With r²SCAN-D4/SMD//B3LYP-D4 with 12 explicit outer waters, we obtain for [Ru(OH)3(H2O)3]⁺ + H⁺ + e⁻ = [Ru(OH)2(H2O)4]⁺ (aqueous) (remark: the method's mean absolute error on like measurements is 0.30 V) a standard reduction potential vs SHE of 0.45 V.
Calculations on the aqueous half-reaction [VOF3(H2O)2] + H⁺ + e⁻ ⇌ [VF3(OH)(H2O)2] with ωB97M-V/C-PCM//B3LYP-D4 with no outer waters (remark: the same calculation in ωB97M-V/SMD missed its lab check) yield a standard reduction potential vs SHE of 0.91 V.
Calculations on the aqueous half-reaction [Pt(OH)6]²⁻ + 2 H⁺ + 2 e⁻ ⇌ [Pt(OH)4]²⁻ + 2 H2O with ωB97M-V/SMD//B3LYP-D4 with 12 explicit outer waters (remark: the method's mean absolute error on like measurements is 0.19 V) yield a standard reduction potential vs SHE of 0.75 V.
Calculations on the aqueous half-reaction [SeO2(OH)2] + 2 H⁺ + 2 e⁻ ⇌ [SeO(OH)2] + H2O with r²SCAN-D4/SMD//B3LYP-D4 with 12 explicit outer waters (remark: the method's mean absolute error on like measurements is 0.30 V; a structure keeps a stray imaginary mode; a species often fell apart among outer waters) yield a standard reduction potential vs SHE of 0.96 V.
Calculations on the aqueous half-reaction [Ge(OH)4] + 2 H⁺ + 2 e⁻ ⇌ [Ge(OH)2(H2O)] + H2O with ωB97M-V/SMD//B3LYP-D4 with no outer waters (remark: this method missed its lab check; the method's mean absolute error on like measurements is 0.49 V) yield a standard reduction potential vs SHE of -0.28 V.
Calculations on the aqueous half-reaction [Sn(OH)2(H2O)4]²⁺ + 2 H⁺ + 2 e⁻ ⇌ [Sn(H2O)5]²⁺ + H2O with r²SCAN-D4/SMD//B3LYP-D4 with no outer waters (remark: the same calculation in ωB97M-V/SMD missed its lab check; the method's mean absolute error on like measurements is 0.26 V) yield a standard reduction potential vs SHE of 0.42 V.
With ωB97M-V/SMD//B3LYP-D4 with 12 explicit outer waters, we obtain for the half-cell reaction [SnCl2(OH)3(H2O)]⁻ + 2 H⁺ + 2 e⁻ ⇌ [SnCl2(OH)]⁻ + 3 H2O (aqueous) (remark: the method's mean absolute error on like measurements is 0.19 V) a standard reduction potential vs SHE of 0.15 V.
Calculations on the aqueous half-reaction [Te(OH)6] + 2 H⁺ + 2 e⁻ ⇌ [TeO(OH)2(H2O)] + 2 H2O with PBE0-D3(BJ)/SMD//B3LYP-D4 with no outer waters (remark: the same calculation in ωB97M-V/SMD missed its lab check; the method's mean absolute error on like measurements is 0.38 V) yield a standard reduction potential vs SHE of 1.01 V.